Calculated properties

- Mo1 O7 Te2 (space group P2_1/c): r²SCAN bulk modulus B 29 GPa
- C14H34B18CoOS4 (space group P1): r2SCAN+rVV10 depth of the other spin channel's band edge below the valence band maximum 0.87 eV, absolute difference between majority- and minority-spin CBM energies 1.57 eV
- TiGaAl (space group Cmcm): r²SCAN number of electrons in occupied 3p states per Al atom 2.2, barycentre of the filled part of the Al 3p band referenced to the Fermi energy -3.41 eV
- C3H14FInN2O6P2 (space group P-1): r2SCAN+rVV10 In-site Vzz 2.40 ×10²¹ V/m², ηQ(In) 0.97, magnitude of CQ(In) 44.8 MHz, max. NQR freq. (In) 6.86 MHz, F-site Vzz 5.56 ×10²¹ V/m², ηQ(F) 0.19
- Bi1 Na2 Nd1 Te4 (space group P2/m): r2SCAN+rVV10 mean atomic volume 32.6 Å3/atom
- Be1 H1 O5 Pu1 (space group C2/c): r²SCAN hole mass 6° off the c-axis 2.0 m_0, b-axis hole mass mh,b 3.5 m_0, hole effective mass at 6° from the normal to the bc plane 9.0 m_0
- C8H8Cl2CuNO2 (space group P-1): HSE06 computed direct gap Eg^dir 2.88 eV, computed band gap in the presence of spin-orbit coupling 2.87 eV
- HfPt9Al2 (space group P4/mmm): r²SCAN avg. Bader charge (Hf) 1.99 e, avg. Bader charge (Pt) -0.69 e, avg. Bader charge (Al) 2.13 e
- H5 Pa1 Tc1 (space group Immm): r²SCAN ΔHf -0.29 eV per atom
- Ta2CoP (space group P21/m): r²SCAN volume dependence of the magnetic moment, ∂ln m/∂ln V 3.49, hydrostatic bulk modulus 249 GPa
- C14H10CuN6O4 (space group Cc): r2SCAN+rVV10 minimum nitrogen–hydrogen bond distance d_min 1.04 Å, minimum carbon–hydrogen bond distance d_min 1.08 Å, minimum carbon–oxygen bond distance d_min 1.25 Å, N–N nearest-neighbor distance 1.31 Å, minimum carbon–nitrogen bond distance d_min 1.36 Å, minimum copper–nitrogen bond distance d_min 1.98 Å
- Ag1 S2 Tl3 (space group C2/m): r2SCAN+rVV10 in-plane electron effective mass 0.46 m_0, m*_DOS (electrons) 1.3 m_0, effective density of states in the conduction band at room temperature 3.6e+19 cm^-3, energy separation between the two lowest conduction bands 0.50 eV, mh 0.72 m_0, in-plane mh* 1.2 m_0